Calculated properties

| compound | case | theory | remark | result |
|---|---|---|---|---|
| α-cristobalite SiO2(101) slab bearing 4.9 single silanols (≡Si-OH) per square nanometer of surface | band of the O-H stretch of hydrogen-bonded OH bonded to Si (one mode per cell) at the reacting site after the step O-SiMe3* + MgCp2 → O-Mg(C5H5)* + Si(C5H5)Me3 (earlier: SiMe3(NMe2) binds at O-H and loses NMe2 as HNMe2), 1.6 nm² surface cell | rev-vdW-DF2 | the product may have lower forms | mean length of the bonds involved in the stretch 0.989 Å |
| amorphous InGaZnO4 with 6.9 OH per nm² | band of the O-H stretch of OH bonded to Ga and W (one mode per cell) at the reacting site after the step O-WF5* + H2O → O-WF4(OH)* + HF (earlier: WF6 binds at O-H and loses F as HF), 1.2 nm² cell | rev-vdW-DF2 | one small patch, and a learned potential made the glass; the product may have lower forms | mean length of the bonds involved in the stretch 0.974 Å |
| hydroxylated m-HfO2(-111) surface (OH coverage: 2.3 nm⁻² terminal, 2.3 nm⁻² bridging) | band of the Si-O stretch of O bonded to two Hf and Si (one mode per cell) at the reacting site after the step O-H* + SiMe3(NMe2) → O-SiMe3* + HNMe2, 1.3 nm² surface cell | PBEsol | the product may have lower forms | mean length of the bonds involved in the stretch 1.674 Å |
| (2×1)-O on Mo(110), 0.5 ML, threefold hollow adsorption | band of the antisymmetric N-H stretch of NH2 bonded to Mo and N (one mode per cell) at the reacting site after the step N2H4 → NHNH2* + H* (N2H4 dissociates at a bond to H), 1.1 nm² surface cell | rev-vdW-DF2 | the product may have lower forms | mean length of the bonds involved in the stretch 1.032 Å |
| pristine AlN(10-10) | band of the antisymmetric Al-N stretch of N bonded to three Al and Hf (the 3rd highest in wavenumber of 3 such; one mode per cell) at the reacting site after the step Hf(NMe2)4 → Hf(NMe2)3* + NMe2*, 0.9 nm² surface cell | r2SCAN+rVV10 | the product may have lower forms | mean length of the bonds involved in the stretch 1.915 Å; axial component of the bond's Cartesian interatomic force constant 7.4 eV/Å² |
| a-Si3N4 with 4.3 NH2 sites/nm² and 4.3 NH sites/nm² | band of the symmetric N-H stretch of hydrogen-bonded NH2 bonded to Si (one mode per cell) at the reacting site before the step N-H* + Hf(NMe2)4 → N-Hf(NMe2)3* + HNMe2, 1.2 nm² surface cell | rev-vdW-DF2 | one small patch, and a learned potential made the glass | mean length of the bonds involved in the stretch 1.018 Å |
| bare Ru(0001) | band of the symmetric N-C stretch of CH3 bonded to N (4 modes per cell) at the reacting site after the step Ti(NMe2)4 → Ti(NMe2)3* + NMe2*, 1.0 nm² cell | PBEsol | the product may have lower forms | mean length of the bonds involved in the stretch 1.453 Å |